Simulation summary

## Pr3Rh4Sn13 [Pm-3n]
DFT (r2SCAN) results
mean Bader basin volume V_Bader of Pr: 21.4 Å3
mean Bader basin volume V_Bader of Rh: 20.8 Å3
mean Bader basin volume V_Bader of Sn: 24.6 Å3

## Nb2Pd5Pt5 [C2/m]
DFT (r2SCAN) results
mean Bader basin volume V_Bader of Nb: 11.8 Å3
mean Bader basin volume V_Bader of Pd: 14.9 Å3
mean Bader basin volume V_Bader of Pt: 17.2 Å3

## C11H18N4O2S2 [P-1]
r2SCAN+rVV10 results
mean Bader basin volume V_Bader of C: 7.9 Å3
mean Bader basin volume V_Bader of H: 6.0 Å3
mean Bader basin volume V_Bader of O: 15.3 Å3
mean Bader basin volume V_Bader of N: 10.1 Å3
mean Bader basin volume V_Bader of S: 26.1 Å3

## CsNa2AuO2 [Pnnm]
DFT (r2SCAN) results
mean Bader basin volume V_Bader of Cs: 33.8 Å3
mean Bader basin volume V_Bader of Na: 9.2 Å3
mean Bader basin volume V_Bader of Au: 30.5 Å3
mean Bader basin volume V_Bader of O: 18.4 Å3

## SrPtZnGa [R3m]
DFT (r2SCAN) results
mean Bader basin volume V_Bader of Sr: 21.2 Å3
mean Bader basin volume V_Bader of Pt: 29.4 Å3
mean Bader basin volume V_Bader of Zn: 20.9 Å3
mean Bader basin volume V_Bader of Ga: 19.1 Å3

## Rh3Ge [I4/mcm]
DFT (r2SCAN) results
mean Bader basin volume V_Bader of Rh: 14.7 Å3
mean Bader basin volume V_Bader of Ge: 11.6 Å3

## Mg2NiP [Amm2]
DFT (r2SCAN) results
mean Bader basin volume V_Bader of Mg: 6.3 Å3
mean Bader basin volume V_Bader of Ni: 24.8 Å3
mean Bader basin volume V_Bader of P: 27.0 Å3

## K2Ni12As7 [P-6]
DFT (r2SCAN) results
mean Bader basin volume V_Bader of K: 15.0 Å3
mean Bader basin volume V_Bader of Ni: 12.0 Å3
mean Bader basin volume V_Bader of As: 17.3 Å3

## Pd2Te3 [Cmcm]
r2SCAN+rVV10 results
mean Bader basin volume V_Bader of Pd: 20.9 Å3
mean Bader basin volume V_Bader of Te: 32.6 Å3

## La6RuIr [R-3]
DFT (r2SCAN) results
mean Bader basin volume V_Bader of La: 35.1 Å3
mean Bader basin volume V_Bader of Ru: 34.8 Å3
mean Bader basin volume V_Bader of Ir: 37.0 Å3

## Fe5Co [P-1]
DFT (r2SCAN) results
mean Bader basin volume V_Bader of Fe: 11.5 Å3
mean Bader basin volume V_Bader of Co: 11.8 Å3

## BaCu(PO4)F [P212121]
DFT (r2SCAN) results
mean Bader basin volume V_Bader of Ba: 23.0 Å3
mean Bader basin volume V_Bader of Cu: 9.5 Å3
mean Bader basin volume V_Bader of P: 2.8 Å3
mean Bader basin volume V_Bader of O: 13.9 Å3
mean Bader basin volume V_Bader of F: 13.3 Å3

## C2H7Cl2MnNO2 [C2/c]
r2SCAN+U+rVV10 results
mean Bader basin volume V_Bader of N: 16.1 Å3
mean Bader basin volume V_Bader of H: 4.2 Å3
mean Bader basin volume V_Bader of Mn: 10.7 Å3
mean Bader basin volume V_Bader of C: 7.5 Å3
mean Bader basin volume V_Bader of O: 15.3 Å3
mean Bader basin volume V_Bader of Cl: 30.7 Å3

## Hf3Zr2Ga3 [P63/mcm]
DFT (r2SCAN) results
mean Bader basin volume V_Bader of Hf: 18.6 Å3
mean Bader basin volume V_Bader of Zr: 15.7 Å3
mean Bader basin volume V_Bader of Ga: 23.8 Å3

## AgInGaSn [Pmm2]
DFT (r2SCAN) results
mean Bader basin volume V_Bader of Ag: 19.5 Å3
mean Bader basin volume V_Bader of In: 23.1 Å3
mean Bader basin volume V_Bader of Ga: 18.4 Å3
mean Bader basin volume V_Bader of Sn: 27.0 Å3

## La2CuInS5 [Pnma]
DFT (r2SCAN) results
mean Bader basin volume V_Bader of La: 20.3 Å3
mean Bader basin volume V_Bader of Cu: 12.8 Å3
mean Bader basin volume V_Bader of In: 15.4 Å3
mean Bader basin volume V_Bader of S: 25.1 Å3

## IrBr3 [C2/m]
r2SCAN+rVV10 results
mean Bader basin volume V_Bader of Ir: 16.3 Å3
mean Bader basin volume V_Bader of Br: 29.5 Å3

## La5GeSi2 [I4/mcm]
DFT (r2SCAN) results
mean Bader basin volume V_Bader of La: 27.0 Å3
mean Bader basin volume V_Bader of Ge: 35.2 Å3
mean Bader basin volume V_Bader of Si: 29.1 Å3

## AgC4O2Br2 [P21/c]
r2SCAN+rVV10 results
mean Bader basin volume V_Bader of Ag: 20.3 Å3
mean Bader basin volume V_Bader of C: 8.4 Å3
mean Bader basin volume V_Bader of O: 15.0 Å3
mean Bader basin volume V_Bader of Br: 31.3 Å3

## LuAgOTe [P4/nmm]
DFT (r2SCAN) results
mean Bader basin volume V_Bader of Ag: 18.6 Å3
mean Bader basin volume V_Bader of Lu: 13.6 Å3
mean Bader basin volume V_Bader of O: 12.8 Å3
mean Bader basin volume V_Bader of Te: 33.9 Å3

## SrPd2F8 [C2/m]
DFT (r2SCAN) results
mean Bader basin volume V_Bader of Sr: 17.8 Å3
mean Bader basin volume V_Bader of Pd: 12.5 Å3
mean Bader basin volume V_Bader of F: 15.4 Å3

## PrBi2O4Br [P4/mmm]
DFT (r2SCAN) results
mean Bader basin volume V_Bader of Pr: 16.4 Å3
mean Bader basin volume V_Bader of Bi: 20.6 Å3
mean Bader basin volume V_Bader of O: 13.9 Å3
mean Bader basin volume V_Bader of Br: 33.8 Å3

## ordered Hg0.5Cd0.5S [Pna21]
r2SCAN+rVV10 results
mean Bader basin volume V_Bader of Hg: 25.1 Å3
mean Bader basin volume V_Bader of Cd: 20.5 Å3
mean Bader basin volume V_Bader of S: 27.8 Å3

## D023 MgAg3
DFT (r2SCAN) results
mean Bader basin volume V_Bader of Mg: 6.2 Å3
mean Bader basin volume V_Bader of Ag: 21.2 Å3